DFT results

r²SCAN+rVV10 run on CuInF₄ in R-3m (remark: doubtful) finished: density of states within about 0.2 eV of the Fermi energy = 0.306 states/eV per atom, spin polarisation near the Fermi level = -83.42 %
DFT-PBE run on TaRuIrCo in Pmmm finished: density of states within about 0.2 eV of the Fermi energy = 0.851 states/eV per atom, average band velocity magnitude at EF = 3.858 10⁵ m/s
DFT (LDA) run on Ni₂AgCu₃ in Pm, +2.4% biaxial strain in the (001) plane, other dimensions held finished: density of states within about 0.2 eV of the Fermi energy = 0.627 states/eV per atom, elastic strain energy = 16.80 meV/atom, average of the two in-plane principal stresses (tension taken as positive) = 9.341 GPa
DFT-PBE run on PtNi₃Si₄ in Pm finished: density of states within about 0.2 eV of the Fermi energy = 0.265 states/eV per atom
DFT-PBEsol run on L21 TiNi₂In, +1.5% biaxial strain in the (001) plane, other dimensions held finished: density of states within about 0.2 eV of the Fermi energy = 0.888 states/eV per atom, average band velocity magnitude at EF = 2.793 10⁵ m/s, elastic strain energy = 6.476 meV/atom, average of the two in-plane principal stresses (tension taken as positive) = 4.884 GPa
DFT-PBE run on CsBi₂ in Fd-3m (remark: doubtful) finished: density of states within about 0.2 eV of the Fermi energy = 0.724 states/eV per atom
DFT-PBEsol run on TiFeCoNi in Pmm2, on the lattice of MnFeCoNi finished: density of states within about 0.2 eV of the Fermi energy = 1.059 states/eV per atom, average band velocity magnitude at EF = 2.349 10⁵ m/s, spin polarisation near the Fermi level = 23.47 %, largest local magnetic moment (spin contribution) = 1.098 Bohr magnetons
DFT (LDA) run on MnCoB2 in Pmn21, +1% uniaxial strain along [100] finished: density of states within about 0.2 eV of the Fermi energy = 0.603 states/eV per atom, spin polarisation near the Fermi level = -37.56 %, largest local magnetic moment (spin contribution) = 1.484 Bohr magnetons